Simulation summary

At the r²SCAN level, LaYCu₄Sn₄ (P4mm) shows a unscreened plasma energy of free electrons of 4.38 eV, a least unscreened plasma energy over polarisations of 3.51 eV, a lowest plasmon of 13.22 eV, a sunlight absorbed by an opaque piece of 41 %, a daylight through a 10 nm film of 23 % and a width of hyperbolic range of 0.00 eV.
According to r2SCAN+rVV10, SrPdBi₂ (P4/nmm) has a unscreened plasma energy of free electrons of 5.04 eV, a least unscreened plasma energy over polarisations of 1.82 eV, a lowest plasmon of 2.68 eV, a width of clear window above plasmon of 0.00 eV, a plasmonic quality −ε1/ε2 at 633 nm of 1.0 and a sunlight absorbed by an opaque piece of 35 %.
According to r²SCAN, Ti₂MnIr₂AuAl₂ (P4̄m2) has a unscreened plasma energy of free electrons of 3.34 eV, a lowest plasmon of 18.91 eV, a sunlight absorbed by an opaque piece of 49 %, a daylight through a 10 nm film of 17 %, a width of hyperbolic range of 0.00 eV and a mean interband ε2 from 800 to 2500 nm of 24.
At the r²SCAN level, CaSn₃ (Pm3̄m) shows a unscreened plasma energy of free electrons of 5.16 eV, a lowest plasmon of 13.42 eV, a plasmonic quality −ε1/ε2 at 633 nm of 1.6, a sunlight absorbed by an opaque piece of 17 %, a daylight through a 10 nm film of 18 % and a mean interband ε2 from 800 to 2500 nm of 95.
According to r2SCAN+rVV10, BaRhSb₂ (Cmcm) has a unscreened plasma energy of free electrons of 3.59 eV, a least unscreened plasma energy over polarisations of 2.70 eV, a lowest plasmon of 12.19 eV, a plasmonic quality −ε1/ε2 at 633 nm of 0.01, a sunlight absorbed by an opaque piece of 48 % and a daylight through a 10 nm film of 34 %.
According to r²SCAN, Sc₆Ge₂AsSe₃ (C2/m) has a unscreened plasma energy of free electrons of 3.25 eV, a least unscreened plasma energy over polarisations of 3.10 eV, a lowest plasmon of 17.60 eV, a sunlight absorbed by an opaque piece of 59 %, a daylight through a 10 nm film of 37 % and a width of hyperbolic range of 0.00 eV.
According to r²SCAN, La3Rh8In (R3m) has a unscreened plasma energy of free electrons of 3.03 eV, a least unscreened plasma energy over polarisations of 2.66 eV, a lowest plasmon of 10.37 eV, a plasmonic quality −ε1/ε2 at 633 nm of 0.31, a sunlight absorbed by an opaque piece of 37 % and a daylight through a 10 nm film of 20 %.
According to r²SCAN, Sr₂CaPd₃As₄ (P4̄m2) has a unscreened plasma energy of free electrons of 3.25 eV, a least unscreened plasma energy over polarisations of 1.62 eV, a lowest plasmon of 12.49 eV, a plasmonic quality −ε1/ε2 at 633 nm of 0.15, a sunlight absorbed by an opaque piece of 50 % and a daylight through a 10 nm film of 57 %.
According to r²SCAN, Sc₁₀C₃Sb₄ (I4/mmm) has a unscreened plasma energy of free electrons of 2.99 eV, a least unscreened plasma energy over polarisations of 1.86 eV, a lowest plasmon of 15.91 eV, a sunlight absorbed by an opaque piece of 55 %, a daylight through a 10 nm film of 48 % and a width of hyperbolic range of 0.00 eV.
According to r²SCAN, RuCu2Al3 (P4/mmm) has a unscreened plasma energy of free electrons of 5.56 eV, a least unscreened plasma energy over polarisations of 4.33 eV, a lowest plasmon of 19.28 eV, a plasmonic quality −ε1/ε2 at 633 nm of 0.14, a sunlight absorbed by an opaque piece of 40 % and a daylight through a 10 nm film of 30 %.
At the r²SCAN level, Ca₂RhAs₂ (C2/m) shows a unscreened plasma energy of free electrons of 2.29 eV, a least unscreened plasma energy over polarisations of 1.45 eV, a lowest plasmon of 15.01 eV, a sunlight absorbed by an opaque piece of 56 %, a daylight through a 10 nm film of 42 % and a width of hyperbolic range of 0.00 eV.
At the r²SCAN level, Ba₂Pt₃AuGe₄ (P4̄m2) shows a unscreened plasma energy of free electrons of 4.38 eV, a least unscreened plasma energy over polarisations of 3.09 eV, a lowest plasmon of 12.53 eV, a plasmonic quality −ε1/ε2 at 633 nm of 0.51, a sunlight absorbed by an opaque piece of 39 % and a daylight through a 10 nm film of 34 %.
According to r²SCAN, ErIr3B2 (P6/mmm) has a unscreened plasma energy of free electrons of 4.40 eV, a least unscreened plasma energy over polarisations of 3.33 eV, a lowest plasmon of 22.11 eV, a sunlight absorbed by an opaque piece of 44 %, a daylight through a 10 nm film of 23 % and a width of hyperbolic range of 0.00 eV.
At the r2SCAN+rVV10 level, La₂Y₂CSb₂ (I4/mmm) shows a unscreened plasma energy of free electrons of 2.81 eV, a least unscreened plasma energy over polarisations of 2.56 eV, a lowest plasmon of 13.85 eV, a sunlight absorbed by an opaque piece of 60 %, a daylight through a 10 nm film of 43 % and a width of hyperbolic range of 0.00 eV.
According to r²SCAN, WMnIr₆ (P4/mmm) has a unscreened plasma energy of free electrons of 5.42 eV, a least unscreened plasma energy over polarisations of 4.87 eV, a sunlight absorbed by an opaque piece of 34 %, a daylight through a 10 nm film of 8 %, a width of hyperbolic range of 0.00 eV and a mean interband ε2 from 800 to 2500 nm of 49.
At the r²SCAN level, NiIr₂InB (P4/mmm) shows a unscreened plasma energy of free electrons of 2.32 eV, a least unscreened plasma energy over polarisations of 2.06 eV, a lowest plasmon of 10.52 eV, a sunlight absorbed by an opaque piece of 47 %, a daylight through a 10 nm film of 24 % and a width of hyperbolic range of 0.00 eV.
At the r²SCAN level, Ba₂AgAu₃Zn₄ (P4̄m2) shows a unscreened plasma energy of free electrons of 4.36 eV, a least unscreened plasma energy over polarisations of 3.62 eV, a lowest plasmon of 7.95 eV, a plasmonic quality −ε1/ε2 at 633 nm of 0.74, a sunlight absorbed by an opaque piece of 33 % and a daylight through a 10 nm film of 29 %.
According to r²SCAN, Mg6HgPb2 (P-62m) has a unscreened plasma energy of free electrons of 4.64 eV, a least unscreened plasma energy over polarisations of 2.42 eV, a lowest plasmon of 11.28 eV, a plasmonic quality −ε1/ε2 at 633 nm of 0.19, a sunlight absorbed by an opaque piece of 32 % and a daylight through a 10 nm film of 10 %.
At the r²SCAN level, Ba₃Pd₄Si₄ (Immm) shows a unscreened plasma energy of free electrons of 3.36 eV, a least unscreened plasma energy over polarisations of 2.50 eV, a lowest plasmon of 11.94 eV, a plasmonic quality −ε1/ε2 at 633 nm of 0.53, a sunlight absorbed by an opaque piece of 44 % and a daylight through a 10 nm film of 47 %.
According to r²SCAN, Ti2VRh (P4/mmm) has a unscreened plasma energy of free electrons of 3.17 eV, a least unscreened plasma energy over polarisations of 2.98 eV, a lowest plasmon of 9.80 eV, a plasmonic quality −ε1/ε2 at 633 nm of 0.06, a sunlight absorbed by an opaque piece of 41 % and a daylight through a 10 nm film of 23 %.
According to r²SCAN, Sr₃Pd₃Al₈ (Immm) has a unscreened plasma energy of free electrons of 3.58 eV, a least unscreened plasma energy over polarisations of 3.26 eV, a lowest plasmon of 12.75 eV, a plasmonic quality −ε1/ε2 at 633 nm of 0.28, a sunlight absorbed by an opaque piece of 41 % and a daylight through a 10 nm film of 25 %.
According to r²SCAN, Y₆AsS₅ (C2/m) has a unscreened plasma energy of free electrons of 5.57 eV, a least unscreened plasma energy over polarisations of 5.51 eV, a lowest plasmon of 2.52 eV, a width of clear window above plasmon of 0.19 eV, a plasmonic quality −ε1/ε2 at 633 nm of 3.5 and a sunlight absorbed by an opaque piece of 29 %.
According to r²SCAN, Ba2Ag5In5 (Pmmm) has a unscreened plasma energy of free electrons of 4.34 eV, a least unscreened plasma energy over polarisations of 3.46 eV, a lowest plasmon of 9.38 eV, a plasmonic quality −ε1/ε2 at 633 nm of 0.54, a sunlight absorbed by an opaque piece of 32 % and a daylight through a 10 nm film of 26 %.
According to r²SCAN, BaPt4In (F-43m) has a unscreened plasma energy of free electrons of 3.72 eV, a lowest plasmon of 11.62 eV, a sunlight absorbed by an opaque piece of 43 %, a daylight through a 10 nm film of 17 % and a mean interband ε2 from 800 to 2500 nm of 33.